Computed values

1. Zr2VWCo2Si4 [C222]: r²SCAN net spin moment 0.48 Bohr magnetons per atom